crystal; space group; case; theory; remark; result
cubic manganese hexafluorozirconate; Fm-3m; biaxially strained by +1% in the (001) plane; PBEsol; doubtful: two programs disagree under PBEsol; lowest Γ-point phonon frequency excluding acoustic modes (imaginary reported as negative) 38.80 cm⁻¹
PtZnGe4N4; P4_2/mcm; -; HISS; -; m_e* 1.44 m_e
AgPbIrH6; P3m1; -; r2SCAN; -; E_form 0.06 eV atom⁻¹
SrAl2PtPb; I4mm; -; HSE06; -; E_form -0.73 eV atom⁻¹
TiTaPtAl3; Amm2; -; r2SCAN; -; ρ(300 K) 19.1 μΩ·cm
SrInP; P3m1; -; PBEsol; -; m_e* 0.28 m_e
CaGeTe2; Pm; -; PBEsol; -; "mass per unit volume 5.205 g/cc; avg. NN distance r_NN 2.897 Å; a-axis length 4.412 Å; lattice parameter b 4.298 Å; c-axis lattice parameter 6.192 Å; β angle of the conventional unit cell 91.71 degrees"
ScPd2Ga; P6_3/mmc; -; PBEsol; -; "lowest Γ-point phonon frequency excluding acoustic modes (imaginary reported as negative) 65.51 cm⁻¹; phonon-limited basal-plane resistivity at 300 K 19.10 μΩ·cm; phonon contribution to the c-axis resistivity at 300 K 38.46 μΩ·cm; λ 0.477; electron mean free path at 300 K 5.062 nm"
ZrTa3Ge4Te4; I4mm; -; r²SCAN+D3(BJ); -; E_form -0.43 eV atom⁻¹
KNaZn2Bi2; P4mm; -; r2SCAN; -; "mass per unit volume 5.839 g/cc; avg. NN distance r_NN 3.034 Å; a-axis length 4.617 Å; c-axis lattice parameter 8.151 Å; Zn-site bond length averaged over the 4 nearest neighbours 2.858 Å"
NbW4VC6; P-6m2; -; AM05; -; DOS within ~0.4 eV of E_F 0.423 states/eV per atom
AgNi2InSb; P3m1; on the lattice of CoNi2InSb; MS-PBEl; -; DOS within ~0.2 eV of E_F 0.326 states/eV per atom
SrPdP; I4_1md; -; HSE06; -; E_form -1.10 eV atom⁻¹
strontium pyrophosphate; C2/m; [001]–[010] shear strain: +2.25%; r²SCAN+D4; without LO-TO splitting; highest phonon wavenumber at q = 0 (without LO–TO splitting) 1108 cm⁻¹
Ta3Co; P4/mmm; -; PBEsol; -; lowest Γ-point phonon frequency excluding acoustic modes (imaginary reported as negative) 102.5 cm⁻¹
D019 Fe3Sn; P63/mmc; -1% uniaxial strain along [1-100]; PET-OMat-S (machine-learned potential); -; lowest Γ-point phonon frequency excluding acoustic modes (imaginary reported as negative) 109.6 cm⁻¹
YAsTe; P4/nmm; at p = 1.5 GPa; PBEsol; -; "a-axis length 3.997 Å; c-axis lattice parameter 8.868 Å; mass per unit volume 6.831 g/cc; avg. NN distance r_NN 2.954 Å; shortest As–neighbor distance in the first coordination shell 2.826 Å; longest As–neighbour distance in the first coordination sphere 3.006 Å"
In4GaPAs4; R3m; +4.5% biaxial strain in the (0001) plane; PBEsol; -; mean atomic volume 28.2 Å3/atom
zinc germanate; Imma; -; r²SCAN+rVV10; -; E_form -1.78 eV atom⁻¹
PdFeOTe; P4/nmm; -0.5% uniaxial strain along [110]; PBEsol+DMFT; -; "maximum PM-phase persistent d-shell moment 3.105 Bohr magnetons; maximum equal-time d-shell moment 3.249 Bohr magnetons"
AgZnSO4F; C2/c; -; SevenNet-l3i5 (machine-learned potential); -; "G_H 14.77 GPa; Young's modulus E in the Hill approximation 41.04 GPa; Poisson's ratio (Voigt–Reuss–Hill average) 0.390; speed of sound (longitudinal, polycrystalline) 4.184 km s⁻¹; isotropic aggregate V_S 1.780 km s⁻¹; Debye temperature from elastic wave velocities 255.8 K"
ZrSnO4; I41/a; -; PBEsol; doubtful: the cell and its end members may not have kept one structure; enthalpy of mixing ΔH_mix from the P42/nmc end members ZrO2 and SnO2 -15.72 meV atom⁻¹
Ta2NbWAg2; Cmmm; -; r2SCAN; -; "DOS within ~0.2 eV of E_F 0.569 states/eV per atom; direction-averaged Drude plasma frequency 3.517 eV; direction-averaged ρλ 16.28 10⁻¹⁶ Ω m²"
MgZnHgO3; P2/m; -; PBEsol; -; mean atomic volume 11.9 Å3/atom